Relaxed structures from a DFT study of the reaction Ni(CH2CHCH2)(Cp)* → Ni(Cp)* + CH2CHCH2* on Si-terminated NiSi2(111) precovered with 5.2 CH2CHCH2 per nm²

They can include metastable forms and reference structures, such as a clean host or a free molecule. Learned potentials proposed many of the starting structures, and made any amorphous part.

A slab (C18H30Ni36Si72), relaxed in rev-vdW-DF2 with the first 54 atoms held:
156
Lattice="11.5344 0 0 -5.7672 9.9891 0 0 0 32.5" pbc="T T F"
Si 0 2.22 6
Si 3.845 2.22 6
Si 7.69 2.22 6
Si -1.922 5.55 6
Si 1.922 5.55 6
Si 5.767 5.55 6
Si -3.845 8.879 6
Si 0 8.879 6
Si 3.845 8.879 6
Ni 1.922 1.11 6.785
Ni 5.767 1.11 6.785
Ni 9.612 1.11 6.785
Ni 0 4.44 6.785
Ni 3.845 4.44 6.785
Ni 7.69 4.44 6.785
Ni -1.922 7.769 6.785
Ni 1.922 7.769 6.785
Ni 5.767 7.769 6.785
Si 0 0 7.57
Si 3.845 0 7.57
Si 7.69 0 7.57
Si -1.922 3.33 7.57
Si 1.922 3.33 7.57
Si 5.767 3.33 7.57
Si -3.845 6.659 7.57
Si 0 6.659 7.57
Si 3.845 6.659 7.57
Si 1.922 1.11 9.139
Si 5.767 1.11 9.139
Si 9.612 1.11 9.139
Si 0 4.44 9.139
Si 3.845 4.44 9.139
Si 7.69 4.44 9.139
Si -1.922 7.769 9.139
Si 1.922 7.769 9.139
Si 5.767 7.769 9.139
Ni 0 0 9.924
Ni 3.845 0 9.924
Ni 7.69 0 9.924
Ni -1.922 3.33 9.924
Ni 1.922 3.33 9.924
Ni 5.767 3.33 9.924
Ni -3.845 6.659 9.924
Ni 0 6.659 9.924
Ni 3.845 6.659 9.924
Si 0 2.22 10.709
Si 3.845 2.22 10.709
Si 7.69 2.22 10.709
Si -1.922 5.55 10.709
Si 1.922 5.55 10.709
Si 5.767 5.55 10.709
Si -3.845 8.879 10.709
Si 0 8.879 10.709
Si 3.845 8.879 10.709
Si -1.896 3.312 12.272
Si 1.961 3.312 12.29
Si 5.803 3.325 12.304
Si -3.824 6.64 12.295
Si 0.022 6.646 12.284
Si 3.881 6.639 12.294
Si -5.727 9.971 12.283
Si -1.901 9.966 12.302
Si 1.955 9.974 12.277
Ni 0.032 2.208 13.018
Ni 3.886 2.199 13.048
Ni 7.728 2.199 13.03
Ni -1.897 5.526 13.027
Ni 1.944 5.532 13.033
Ni 0.031 8.867 13.031
Ni 3.895 8.864 13.023
Ni 5.799 5.55 13.093
Ni -3.829 8.842 13.077
Si 1.952 1.091 13.788
Si 5.814 1.093 13.84
Si 9.656 1.095 13.826
Si 0.023 4.42 13.812
Si 3.873 4.42 13.82
Si 7.728 4.415 13.831
Si -1.883 7.739 13.803
Si 1.963 7.756 13.786
Si 5.795 7.753 13.93
Si 0.09 2.219 15.424
Si 7.778 2.194 15.438
Si 3.903 8.874 15.398
Si 3.934 2.188 15.533
Si -1.888 5.518 15.47
Si 1.932 5.509 15.458
Si 0.05 8.85 15.463
Si 5.805 5.537 15.573
Si -3.806 8.829 15.557
Ni 2.012 1.077 16.027
Ni -1.868 7.726 16.046
Ni 2.001 7.746 16.037
Ni 5.868 1.083 16.109
Ni 9.717 1.092 16.105
Ni 0.035 4.405 16.076
Ni 3.861 4.392 16.077
Ni 7.738 4.407 16.087
Ni 5.746 7.784 16.266
Si -1.86 3.31 16.91
Si 3.803 6.532 16.926
Si 0.074 6.638 16.912
Si 1.994 9.949 16.856
Si -1.834 9.961 16.93
Si 0.136 0.098 16.95
Si 1.957 3.288 16.962
Si 5.844 3.299 16.972
Si -3.771 6.633 17.028
H 3.916 8.878 17.903
C 4.839 8.323 18.152
H 1.385 5.789 18.678
C 4.335 7.005 18.707
C 5.767 9.376 18.728
H 7.917 1.747 18.835
C 1.905 2.836 18.847
C 0.471 6.409 18.782
C -1.879 9.608 18.83
H 2.676 2.046 18.893
C 5.671 3.492 18.879
H 7.919 5.169 18.949
C -3.386 6.249 18.921
H -2.287 6.329 18.949
H -1.434 8.598 18.858
H 0.931 2.339 19.008
H 5.264 4.503 19.026
H 5.128 6.325 19.036
H 4.842 2.812 19.145
H -4.805 8.988 19.083
H -2.935 9.498 19.119
H -0.269 5.737 19.248
H 1.351 8.393 19.186
H 11.071 0.028 19.501
H 3.557 7.097 19.486
H 5.685 0.638 19.588
C 7.816 2.401 19.704
C 0.783 7.575 19.652
C 4.62 0.476 19.795
C 6.808 3.272 19.829
H 3.098 4.413 19.828
C 2.174 3.831 19.92
C -3.978 6.899 20.121
H 6.482 6.768 20.273
H 8.58 2.306 20.48
H 6.779 3.896 20.732
C 4.087 1.01 20.901
C 0.459 7.668 20.947
C 1.402 4.016 20.996
H -2.222 7.741 20.988
H 0.473 3.453 21.132
C -3.298 7.568 21.061
H 3.033 0.871 21.156
H -0.096 6.875 21.454
H 0.73 8.543 21.541
H 4.687 1.614 21.584
H 1.663 4.741 21.768
H -3.806 7.972 21.938
